Calculated properties

Within r2SCAN+rVV10, the reaction SiCl2(g) + CH3* → CH2(SiHCl2)* (insertion in a surface bond) at a surface Si atom at a step's edge on H-precovered 4H-SiC(0001̄) surface with bilayer steps, bare only where the reaction needs open sites (neighbouring Si site occupied by H, cell area 2.62 nm²) is found to have a length of the new Si-C bond in the product of 1.84 Å and a length of the new Si-H bond in the product of 1.47 Å.

the aqueous cleavage of the Si-Si bond of SiH2(OH)-Si(OH)3 (a cluster model of silicon) by F⁻ (3 further explicit waters, etchant at 1 mol/L, associative path) was studied in r2SCAN-D4/SMD//B3LYP-D4 (remark: this method missed its lab check; the change with temperature is unreliable), where its log10 of the Eyring rate per bond in s⁻¹ (80 °C, 1 mol/L of etchant) equals 0.0.

Within HSE06-D3(BJ)//r2SCAN+rVV10, the etch step (*O)2SiF2 + FNO(g) → (*O)SiF3 + *ONO (FNO breaking the Si-O back bond; once the site has reacted with 1 HF) on (101) surface of α-cristobalite SiO₂ with a single-silanol density of 4.9 nm⁻² (periodic slab with a lateral area of 1.63 nm²) (remark: not checked against measurements) is found to have an adsorption energy before reaction (negative if bound) of -0.41 eV, a reaction energy (from the separated reactants to the product) of -0.05 eV and a reaction energy (from the separated reactants to the product, at the best site found) of -0.22 eV.

oxygen interstitial (O_i) in amorphous In-Zn oxide with In:Zn = 5:1 (site hosting a peroxo group at defect charge 0, one O bound to two In (2.13, 2.21 Å) and the other to three In (2.14, 2.33, 2.63 Å)) was studied in r2SCAN meta-GGA (remark: a learned potential made the glass; not checked against measurements, and a related check on crystals missed; the RPA puts such levels lower in energy; one site in one model), where its transition level below conduction band (0/-2) equals 0.17 eV.

the reaction Ru(cyclo[C(CH2CH2)CHCHCHCH])(dmpd)* → Ru(dmpd)* + cyclo[C(CH2CH2)CHCHCHCH]* on Ru(10-11) (dmpd: 2,4-dimethylpentadienyl) was studied in rev-vdW-DF2 (remark: this method puts whole depositions too far uphill), where its reaction energy (each species adsorbed separately) equals -0.26 eV.

Within RPBE, the coincidence interface of tetragonal MoSi2(110) with N-terminated WC-type TaN(0001) (matched at 4:9 surface cells, rotated by 0.1°, TaN strained by 2.8% and 2.5%) (remark: the same calculation in r2SCAN missed its lab check; an idealized interface; the parted face is only metastable) is found to have a work of adhesion of 1.86 J/m² and a work of separation (each face keeping its interfacial atoms) of 2.54 J/m².

the gas-phase dissociative ionization e⁻ + InBr3(thf) → InBr2(thf)⁺ + Br + 2 e⁻ (thf: tetrahydrofuran) was studied in ωB97M-V//ωB97X-D3(BJ) (remark: not checked against measurements), where its thermochemical threshold energy at 0 K equals 9.97 eV.

gaseous TiF3⁺ (singlet, cation of: titanium trifluoride) was studied in ωB97X-D3(BJ), where its zero-point energy equals 0.201 eV.

Interstitial Au in wurtzite GaN (P63mc) (net spin 0 μB at charge +1 and 1 μB at charge 0, in a metastable form at charge +1) was studied in HISS (remark: from an extrapolated curve; such barriers missed their lab check, and real ones can be far lower), where its Marcus capture barrier (electron capture at charge +1) equals 0.05 eV and its Marcus capture barrier (hole capture at charge 0) equals 1.12 eV.

Mn diffusing by the vacancy mechanism in RuAl (ruthenium monoaluminide) (Pm3̄m) (substitutional on the Al site, paired with V_Al) was studied in RPBE on r2SCAN geometries (remark: the same calculation in r2SCAN missed its lab check; the vacancy wasn't relaxed in its final electronic state), where its activation energy of diffusion at a fixed vacancy concentration equals 3.76 eV.

A Cl atom (bonded to Si; Cl-Si 2.26 Å) of intact adsorbed Si2Cl6 on bare Si(100) p(2×2) surface with tilted dimers (at a coverage of 0.85/nm²) was studied in r2SCAN on r2SCAN+rVV10 geometries (remark: at best metastable, as a reacted form is lower), where its Bader charge of Cl (ground state) equals -0.74 e, its Bader charge of Cl (with the core hole, counting its charge) equals -0.06 e and its adsorbate's gain of Bader electrons with the core hole (which overstates the charge transfer) equals 0.38.

Within ωB97M-V/SMD//B3LYP-D4, the aqueous Si(CH₃)(NH₂)₂-NHSiH₃ + HF + H₃O⁺ reaction (Si–N cleavage, SiCN cluster model) (associative route in 1 M pre-associated etchant with 3 extra explicit solvent waters) (remark: this method missed its lab check; no saddle was found, so a constrained structure stands in for it) is found to have a Gibbs energy of the fourth transition state relative to the separated reactants (Si-N breaks, 25 °C) of -68.2 kJ/mol.

Within r2SCAN+rVV10, substitutional Os on the Mo site in freestanding 2H-MoSe₂ monolayer (remark: such values missed their lab check) is found to have a transition level above valence band (0/-1) of 1.67 eV, a transition level below conduction band (0/-1) of -0.10 eV and a transition level relative to the vacuum level (0/-1) of -3.91 eV.

Within rev-vdW-DF2, the reaction MoO2Cl2* → MoO2Cl* + Cl* on Mo(110) precovered with 5.3 Cl per nm² (1.12 nm² cell) (remark: this method missed its lab check on clean surfaces' barriers; the layer rearranges into a higher form than its reference, and a lower one may exist) is found to have an energy of the transition state relative to the gas-phase reactant of -3.43 eV and an energy of the transition state less that on the clean surface, both relative to the gas of 1.06 eV.

Within harmonic transition-state theory on optB88-vdW//rev-vdW-DF2, the reaction SiCl* → Cl* + Si* on Si-terminated CoSi2(111) (remark: the same calculation in rev-vdW-DF2 missed its lab check on barriers) is found to have a log10 of the forward rate constant in s⁻¹ (200 °C) of 7.6, a log10 of the forward rate constant in s⁻¹ (300 °C) of 8.6, a log10 of the forward rate constant in s⁻¹ (400 °C) of 9.2 and a log10 of the backward rate constant in s⁻¹ (300 °C, per site at unit coverages) of 10.4.

Within CCSD(T)//ωB97X-D3(BJ), the gas-phase dissociation NMe2Pr → (CH3)2NCH2CH2 + CH3 (parent molecule: N,N-dimethylpropylamine) (remark: not checked against measurements) is found to have a bond dissociation energy at 0 K of 3.76 eV.

An O atom (bonded to 3 In and 1 Zn; 3.36 Å from the defect) at an O vacancy (charge +2; the missing O was bonded to 1 In and 3 Zn; nearest metals Zn at 2.0 Å, In at 2.3 Å, Zn at 2.4 Å, Zn at 2.5 Å and In at 3.6 Å) in amorphous indium gallium zinc oxide with an atomic ratio of In:Ga:Zn = 5:1:6 was studied in r2SCAN meta-GGA (remark: such values missed their lab check; a learned potential made the glass; the sign means little, as η is near 1), where its quadrupole coupling C_Q of ¹⁷O equals 2.50 MHz and its field-gradient asymmetry η equals 0.93.

P substituting for O in monoclinic hafnium(IV) oxide (O sublattice position coordinated by 4 Hf atoms, mean separation 2.20 Å, total spin magnetization 0 μB (charge state +5), 1 μB (charge state +4), metastable state of the +5 defect) was studied in HSE06 hybrid DFT (remark: it has rearranged away from the named sites; one charge is never the lowest (negative U); an unsure charge correction; such values missed their lab check), where its relaxation energy (charge +5, from the geometry of charge +4) equals 2.09 eV and its relaxation energy (charge +4, from the geometry of charge +5) equals 2.40 eV.

A Ga atom (bonded to 5 O; to 4 O without the defect; 3.54 Å from the defect) at an O vacancy holding one H (charge -1; as H on metal; the missing O was bonded to 3 In and 1 Ga; nearest metals In at 1.7 Å, Ga at 2.2 Å, In at 2.2 Å, Ga at 2.5 Å and Ga at 3.5 Å) in amorphous In-Ga-O with In:Ga = 2:1 was studied in HSE06 on r2SCAN geometries (remark: such values missed their lab check; a learned potential made the glass; metals trap two of the electrons, and in HSE06 such forms are almost never as stable as charge +1), where its quadrupole coupling C_Q of ⁷¹Ga equals -18.2 MHz.

the dissociative attachment of a free electron to C₃F₃ (gas phase, products CFCCF⁻ and F) (parent molecule: trifluoropropargyl radical) was studied in r2SCAN-D4//ωB97X-D3(BJ) (remark: not checked against measurements), where its thermochemical threshold energy at 0 K equals 3.14 eV.

An O atom (of a hydroxyl; neighbours Ga at 1.85 Å (which has 4 O), In at 2.15 Å (3 O); H at 0.998 Å; 1.0 Å from the defect) at interstitial H (charge -1; as a hydroxyl; nearest metals Ga at 2.5 Å, Zn at 2.5 Å, In at 2.7 Å, Zn at 3.0 Å and In at 3.1 Å) in amorphous InGaZnO4 of low density (5.24 g/cm³) was studied in LAK on r2SCAN geometries (remark: such values missed their lab check; a learned potential made the glass; it may ionize in a larger cell; metals trap two of the electrons, and in HSE06 such forms are almost never as stable as charge +1; includes a lasting rearrangement of the glass), where its quadrupole coupling C_Q of ¹⁷O equals 6.56 MHz and its field-gradient asymmetry η equals 0.66.

the gas-phase reaction [Ag(NMe2)]2 → 2 Ag(NMe2) was studied in ωB97M(2)//PBE0-D3(BJ) (remark: not checked against measurements), where its dissociation enthalpy at 298 K equals 208.0 kJ/mol.

Within ωB97M-V//ωB97X-D3(BJ), gaseous SbHCl2 (name: dichlorohydridoantimony) is found to have a Sb 5p share of the extra electron's orbital in the relaxed anion of 82 %, a Cl 3p share of the extra electron's orbital in the relaxed anion of 16 % and a root-mean-square radius of the extra electron's orbital in the relaxed anion of 1.9 Å.

Si-substituted ZrO₂ with the tetragonal P42/nmc structure and an Si cation fraction of 3.12% (zero pressure, one Zr₃₁SiO₆₄ SQS) was studied in r2SCAN+rVV10 (remark: not checked against measurements), where its Hill bulk modulus equals 193 GPa and its Hill shear modulus equals 67 GPa.

CFBr⁺ formation from gas-phase CHFBr (e⁻ + CHFBr → CFBr⁺ + H + 2e⁻) was studied in ωB97M-V//ωB97X-D3(BJ) (remark: not checked against measurements), where its thermochemical threshold energy at 0 K equals 13.04 eV.

LaMo6S8 (R-3) (r2SCAN structure) was studied in HSE06 hybrid DFT, where its product ρλ of resistivity and mean free path (constant mean free path, along a) equals 92.8 ×10⁻¹⁶ Ω m², its product ρλ of resistivity and mean free path (constant mean free path, along c) equals 25.3 ×10⁻¹⁶ Ω m² and its product ρλ of resistivity and mean free path (constant mean free path, from the conductivity's mean over directions) equals 49.1 ×10⁻¹⁶ Ω m².

the gas-phase reaction SiI3N(C(CH3)(NCH(CH3)2))(CH(CH3)2) → SiI2N(C(CH3)(NCH(CH3)2))(CH(CH3)2) + I was studied in r2SCAN+rVV10//PBE0-D3(BJ), where its reaction enthalpy at 298 K equals 236.8 kJ/mol.

The reaction H* + H* → H2(g) (recombinative desorption) at neighbouring atoms of two dimers in one row (Ge-H and Ge-H) on otherwise unpassivated Ge(001)-(2×1) (2.56 nm² slab cell) was studied in transition-state theory on r2SCAN+rVV10 (remark: this method missed its lab check on barriers), where its log10 of the rate constant of crossing the barrier in s⁻¹ (300 °C) equals 0.6, its log10 of the rate constant of crossing the barrier in s⁻¹ (400 °C) equals 2.5 and its log10 of the rate constant of crossing the barrier in s⁻¹ (500 °C) equals 3.9.

B₂H₆ on freestanding 1L-MoS₂ (molecular adsorption, coverage 0.72 nm⁻²) was studied in rev-vdW-DF2//r2SCAN+rVV10 (remark: not checked against measurements), where its adsorption energy (negative if bound) equals -0.23 eV.

Within r2SCAN+rVV10, CH3F adsorbed on bare TiN(100) (coverage 0.86 per nm², intact) (remark: this method missed its lab check; the program warned about an electronic state) is found to have an adsorption energy (negative if bound) of -0.50 eV.

Within LAK on r2SCAN+rVV10 geometries, 2H-WS₂ (space group P63/mmc) with N replacing 1.56% of the S atoms (5.7×10²⁰ cm⁻³) (layered bulk, neutral dopants in a periodic supercell, undoped r2SCAN+rVV10 lattice parameters, without SOC) (remark: the same calculation in HSE06 missed its lab check) is found to have a calculated change in the band gap (undoped host with as many holes in jellium) of 0.003 eV, an optical effective mass (undoped host with as many holes in jellium) of 0.744 m_e and a unscreened plasma energy (undoped host with as many holes in jellium) of 1.03 eV.

Within DD-RSH-CAM, interstitial W in zinc-blende ZnSe is found to have a distance from the W atom to its nearest neighbour, Se (charge +3) of 2.72 Å, a distance from the W atom to its nearest neighbour, Zn (charge +2) of 2.62 Å, a distance from the W atom to its nearest neighbour, Zn (charge +1) of 2.60 Å and a distance from the W atom to its nearest neighbour, Zn (charge 0) of 2.59 Å.